DFT results

We ran RPBE//rev-vdW-DF2 on HCOOH* → CHOH* + O* on Mo(110) already carrying 5.3 × 10¹⁴ Br adatoms/cm² (periodic surface cell of 1.12 square nanometres) (remark: the layer rearranges into a higher form than its reference, and a lower one may exist; the barrier may be too high, as the path starts above the reactants' lowest state; the reactant is unbound in this method, so this means little) and found that its activation energy from the adsorbed reactant is 0.28 eV. We ran RPBE + transition-state theory with a kT/h prefactor on a Si dangling bond (backed by three Si, a model of the Pb1 centre) near the interface of Si(001) surface covered with Si₄O₅N₂ (1.0 Å into the Si from interface 2, total charge 0, reaction: among the atoms of Si-F + H2O, a step that breaks Si-F and Si-O and forms Si-O and Si-F) (remark: one path at one site in one model; a more direct path may be much lower; not checked against measurements) and found that its log10 of the forward rate per second (at 125 °C) is -16.8, its log10 of the forward rate per second (at 400 °C) is -4.4, its log10 of the reverse rate per second (at 125 °C) is -6.3 and its log10 of the reverse rate per second (at 400 °C) is 1.8. We ran LAK on r2SCAN geometries on a Zn atom (bonded to 5 O; 3.91 Å from the defect) at interstitial H (charge +1; as a hydroxyl; nearest metals Zn at 2.1 Å, Zn at 2.4 Å, In at 2.6 Å, In at 2.7 Å and Zn at 2.7 Å) in amorphous In-Zn-O with In:Zn = 1:3 (remark: such values missed their lab check; a learned potential made the glass; includes a lasting rearrangement of the glass) and found that its ⁶⁷Zn C_Q is -21.5 MHz. We ran HSE on an interstitially incorporated O₂ molecule in amorphous indium-gallium oxide (In:Ga molar ratio of 1:2) (site beside a cavity, triplet O₂ when q = 0, no metal–O bond at either end) (remark: a learned potential made the glass; not checked against measurements, and a related check on crystals missed; one site in one model; includes a lasting rearrangement of the glass) and found that its defect correlation energy U_eff is 0.24 eV. We ran r2SCAN+rVV10 on rescaled rev-vdW-DF2 geometries on Zr_Ni in NiAl(110) (Al/Ni-terminated, site depth 2.1 Å) (remark: the same calculation in rev-vdW-DF2 missed its lab check on pure metals) and found that its substitution energy of Zr for Ni relative to solid Zr and ferromagnetic bulk Ni is 2.16 eV and its segregation energy E_seg with respect to the same type of site at a depth of 4.2 Å (negative if this site is favoured) is -0.64 eV. We ran r2SCAN with semicore states on an O atom (bonded to 2 Ga and 1 Zn at 1.85 to 1.94 Å) in a-InGaZnO₄ cooled at a rate of 270 × 10¹² K/s (melt-quench model no. 6, without defects) (remark: such values missed their lab check; a learned potential made the glass) and found that its ¹⁷O C_Q is 5.09 MHz. When the reaction C5H13O2Si* + H2 → C5H14O2Si + H* at a full inhibitor layer of trimethoxy(propyl)silane (bound by Si(nPr)(OMe)3 + H* → SiC5H13O2* + CH4O; 2.0 per nm²) on amorphous TiO₂ film surface with an areal OH density of 4.1/nm² (1.46 nm² periodic slab model) is calculated with ωB97M-V//r2SCAN+rVV10 (remark: r2SCAN+rVV10 missed its lab check on layers' densities and losses; one patch of a glass that a learned potential made), the reaction barrier from the adsorbed state is 2.47 eV, the ΔE‡ relative to the separated reactants is 2.33 eV, the ΔE, separated reactants → adsorbed products is 1.31 eV, the reaction energy between isolated reactants and isolated products is 2.50 eV, the ΔE, separated reactants → separated products, annealed surface is 2.44 eV and the byproduct desorption energy, E_des is 1.19 eV. When a single Ru adatom at an A step (with a square microfacet), with Zn in every third site of its edge, of Ru(0001) is calculated with GGA-PBEsol (remark: the adatom is metastable, as it's lower once it enters or rearranges the surface; the added element's arrangement is assumed), the energy at the lower step edge relative to the terrace is -1.185 eV. When interstitial Sc in cubic Al₃Sc (scandium trialuminide) (space group Pm-3m) is calculated with RPBE + transition-state theory with r2SCAN vibrations (remark: the same calculation in r2SCAN missed its lab check on diffusion in compounds; its lowest form is Sc on Al's site plus Al interstitial), the log10(D_defect / cm² s⁻¹) at 300 °C is -9.0. We ran PBEsol + Landauer transport on the asymmetric 41.0° grain boundary (1 -11 7)/(3 -3 1) (Σ57) in fcc Cu (remark: the same calculation in r2SCAN missed its lab check; a lower structure may exist) and found that its area-specific resistance is 0.191 fΩ m², its mean electron reflection probability for incidence from the (1 -11 7) grain is 18.7 %, its mean electron reflection probability for incidence from the (3 -3 1) grain is 17.6 % and its G/A (Landauer) is 0.9488 ×10¹⁵ S/m². We ran r2SCAN+rVV10//rev-vdW-DF2 on Al(C₂H₅)₂* + CuI* -> Al(C₂H₅)₂I* + Cu* on Al-terminated θ-CuAl₂ (001) (remark: this method puts whole depositions too far uphill; the surface itself rearranges) and found that its reaction energy at infinite separation of the adsorbed species is -0.01 eV. We ran B2GP-PLYP-D3(BJ)//ωB97X-D3(BJ) on gaseous TiCp⁺ (triplet, cation of: (cyclopentadienyl)titanium) (remark: the singlet is spin-contaminated, so the true gap is probably about twice this) and found that its singlet–triplet splitting ΔEST (singlet minus triplet, no ZPE) is 0.42 eV. We ran GGA-PBEsol on GaAs (space group F-43m) (under a constant hydrostatic pressure of 4 GPa, in tension along [111], other stresses relaxed, stress and strain counted from the hydrostatic state) and found that its true stress in tension at 15% strain is 16.5 GPa, its true stress in tension at 17.5% strain is 17.4 GPa, its true stress in tension at 20% strain is 17.6 GPa, its true stress in tension at 21.2% strain is 17.5 GPa and its true stress in tension at 22.5% strain is 17.0 GPa. We ran r²SCAN on the Li–Li complex (Liᵢ–Li_Ga) in wurtzite gallium(III) nitride (space group P6₃mc) (charge -1, Cs symmetry, local vibrational mode: the 5th highest of 9 found about its light atoms, in a phonon gap) (remark: further local modes may be missing) and found that its fraction of the mode's kinetic energy on one N atom 2.38 Å from the defect Li atom is 0.02 and its angle of the vibration direction to the c-axis for the defect's lithium atom with the greater distance to its nearest nitrogen neighbor is 86 deg. We ran r²SCAN on an O atom (bonded to 1 In and 2 Zn at 1.95 to 2.05 Å) in amorphous In-Zn-O with In:Zn = 1:2 (melt-quench model no. 2, without defects) (remark: such values missed their lab check; a learned potential made the glass) and found that its ¹⁷O C_Q is 2.40 MHz and its ηQ is 0.77. When polar orthorhombic (Pca21) HfO2 with Y on 12.5% of the cation sites and Ta on 12.5% of the cation sites (stress-free, one quasi-random Hf24Y4Ta4O64 cell, uniform polarization reversal with oxygen crossing the cation planes, through Pbcm) is calculated with r2SCAN+rVV10, the average anion displacement during polarization switching, measured against the cations is 0.699 Å and the effective charge of an anion over its travel is -2.03 e. We ran r²SCAN on an O atom (bonded to 3 Ga; 2.75 Å from the defect) at an O vacancy (charge +2; the missing O was bonded to 3 Ga; nearest metals Ga at 2.1 Å, Ga at 2.1 Å, Ga at 2.3 Å, Ga at 2.7 Å and Ga at 3.1 Å) in amorphous-phase Ga₂O₃ (remark: such values missed their lab check; a learned potential made the glass) and found that its ¹⁷O C_Q is 6.10 MHz and its ηQ is 0.24. We ran r2SCAN+rVV10 on a single W adatom on Si(111), with one CH3 on each top Si atom (unreacted with the surface) (remark: this method missed its lab check; rests on an intact structure that is metastable against reacting with the surface) and found that its E_bind vs. free atom (> 0 if bound) is 0.27 eV. When Er substituting for C in 3C-carborundum (space group F-43m) (1E20 defects/cm3 of charge +3, Er shifted off its lattice site (interstitial-like, adjacent vacancy), phonon scattering by carriers not included) is calculated with r2SCAN + T-matrix and Boltzmann transport (remark: this method missed its lab check on dopants that give free carriers; the defect's scattering is probably a little low), the mean phonon scattering rate at 2 THz due solely to defect-induced IFC changes is 0.58 ns⁻¹, the mean phonon scattering rate at 3 THz due solely to defect-induced IFC changes is 6.9 ns⁻¹, the mean phonon scattering rate at 4 THz due solely to defect-induced IFC changes is 230 ns⁻¹, the mean phonon scattering rate at 6 THz due solely to defect-induced IFC changes is 110 ns⁻¹, the mean phonon scattering rate at 8 THz due solely to defect-induced IFC changes is 220 ns⁻¹ and the mean phonon scattering rate at 12 THz due solely to defect-induced IFC changes is 180 ns⁻¹. When an adatom of O on free-standing monolayer SnS (puckered) is calculated with dielectric-dependent range-separated hybrid r2SCAN (remark: one charge is never the lowest in HSE06 (negative U); such values missed their lab check), the (0/-) charge transition level above the VBM is 2.35 eV, the (0/-) charge transition level below the CBM is 0.73 eV and the ε(0/-1) − E_vac is -3.32 eV. When the reaction O-H* + RuO4 → O-RuO3(OH)* at a full inhibitor layer of CF3COOH (bound by CF3COOH + OH* → C2O2F3* + H2O; 3.4 per nm²), less one molecule per cell, on amorphous SiO₂ film surface with an areal OH density of 4.1/nm² (1.45 nm² periodic slab model) is calculated with r2SCAN+rVV10 (remark: one patch of a glass that a learned potential made; the slab has a lower form), the partial charge of the reacting H atom at the transition state from Bader analysis is 0.65 e and the partial charge of the reacting Ru atom at the transition state from Bader analysis is 2.45 e. We ran scalar-relativistic r2SCAN on an isolated pair of neutral Cl and Cd atoms (lowest electronic state found, classical scattering by the repulsive part of the potential, Cl striking Cd at rest, by laboratory energy) (remark: not checked against measurements) and found that its nuclear stopping cross-section Sn(E) at E = 132 eV is 193 eV Å², its nuclear stopping cross-section Sn(E) at E = 395 eV is 351 eV Å² and its nuclear stopping cross-section Sn(E) at E = 1315 eV is 628 eV Å². We ran RPBE on rescaled r2SCAN geometries on a freestanding 1.7 nm thick membrane with (001) surface orientation, made of orthorhombic TiSi₂ (titanium disilicide) (space group Fddd) (short axis a, long axis c, 8 layers of atoms, ordered H adsorption on the top surface only, areal density 5.1 at./nm², temperature 300 K, transport direction [1-10]) (remark: not checked against measurements) and found that its ballistic-limit G/W (chemical potential shift Δμ = -0.2 eV) is 9.81 G₀/nm, its ballistic-limit G/W (chemical potential shift Δμ = -0.1 eV) is 9.01 G₀/nm, its ballistic-limit G/W (chemical potential shift Δμ = +0.1 eV) is 10.6 G₀/nm and its ballistic-limit G/W (chemical potential shift Δμ = +0.2 eV) is 11.0 G₀/nm. When a bilayer of α-In2Se3 (fourfold side down) on α-In2Se3 (fourfold side up) in AcBbA CbBaC stacking (registry given bottom first, anions in caps) is calculated with optB86b-vdW (remark: not checked against measurements; sensitive to the choice of valence shells), the energy relative to AcBbA BaAcB stacking is -9.87 meV per unit cell and the perpendicular distance between facing atomic planes of neighbouring layers is 2.958 Å. We ran rev-vdW-DF2 on an adlayer of tmeda on Al/Co-terminated CoAl(110) (0.91 nm² cell, tmeda: tetramethylethylenediamine) and found that its electron work function at a surface coverage of 1.1 nm⁻² is 3.34 eV, its average QTAIM (Bader) charge per adsorbate at 1.1 nm⁻² is -0.02 e, its electron work function at a surface coverage of 2.2 nm⁻² is 3.19 eV and its average QTAIM (Bader) charge per adsorbate at 2.2 nm⁻² is -0.14 e. We ran rev-vdW-DF2//r2SCAN+rVV10 on CH3 adsorbed on bare α-Al2O3(0001) (coverage 0.73 per nm², intact) (remark: not checked against measurements) and found that its adsorption energy, negative when adsorption is favourable is -0.69 eV. We ran transition-state theory on HSE06-D3(BJ)//r2SCAN+rVV10 (no better than guessing on published processes) on the initial uptake of methylsilane with no inhibitor on Ge(100)-(2×1) surface with two H per dimer (one on each atom) versus an amorphous SiO₂ surface with 4.1 OH sites per nm² (P_prec = 10 Pa) (remark: r2SCAN+rVV10 missed its lab check on sticking probabilities; first steps on ideal surfaces, not a film's selectivity; one patch of a glass that a learned potential made; the slab has a lower form; this approach missed its lab check on selectivity) and found that its log10(uptake rate on H-terminated Ge / uptake rate on SiO₂) at 400 °C is -2.3, its log10(uptake rate on H-terminated Ge / uptake rate on SiO₂) at 500 °C is -1.9 and its log10(uptake rate on H-terminated Ge / uptake rate on SiO₂) at 600 °C is -1.5. We ran r2SCAN+rVV10 on one H2 molecule in organosilicate glass (SiCOH) with CH3/Si = 2/3 (Si₂₇C₁₈O₄₅H₅₄ model) (lowest-energy site in one cell, centered 2.75 Å from the nearest atom of the pristine glass, shortest H–H contact 2.59 Å) (remark: not checked against measurements; the glass is a bond-switching model) and found that its E_sol (vs. free gas, < 0 if bound) is -0.08 eV and its zero-point correction to the dissolution energy is 0.05 eV. We ran r²SCAN on the O–Ti complex (Oᵢ–Ti_In) in cubic indium sesquioxide (lowest-energy configuration for each charge state) (remark: the supercell may bias an open shell's anisotropy; not checked against measurements) and found that its minimum eigenvalue of the elastic dipole tensor P(q = +2), electron chemical potential at the VBM (positive for a defect that expands the host) is 0.8 eV, its middle eigenvalue of the elastic dipole tensor, charge state +2, EF at the valence band maximum (positive for lattice expansion) is 2.3 eV and its largest elastic dipole eigenvalue at charge +2, Fermi energy at the valence-band maximum (positive if the lattice expands) is 6.4 eV. When interstitial Ar at the extrinsic stacking fault on (111) in Ge (space group Fd-3m) (charge 0) is calculated with r2SCAN (VASP) (remark: not checked against measurements), the energy of segregation to the preferred site within or next to the fault (negative when segregation is favored) is -1.454 eV. When Nb on Si's site in beta-Si3N4 (space group P63/m) (charge +1, no free-carrier scattering, averaged over directions) is calculated with HSE06 (partly with r2SCAN force constants) + T-matrix and Boltzmann transport (remark: the same calculation in r2SCAN missed its lab check on dopants that give free carriers; the defect's scattering is probably a little low; may not be converged in the phonon mesh; this method makes the pure crystal's conductivity far too high; a defect's relative effect may be much too large), the defect concentration for a 10% reduction in lattice thermal conductivity at 300 K is 3e+18 cm⁻³ and the defect concentration for a 50% reduction in lattice thermal conductivity at 300 K is 4.7e+19 cm⁻³. We ran LDA on Mg-doped polar orthorhombic Hf₀.₅Zr₀.₅O₂ (Pca2₁) with Mg on 3.12% of cation sites and charge-compensating vacancies on 1.56% of O sites (single-domain (111) epitaxial film at 0% in-plane biaxial strain, single Zr₁₆Hf₁₅MgO₆₃ SQS, 1 ∥ long axis, 3 ∥ polarization defined relative to the fluorite phase) (remark: not checked against measurements) and found that its elastic stiffness constant C44 is 84 GPa, its elastic stiffness constant C55 is 87 GPa and its elastic stiffness constant C66 is 124 GPa.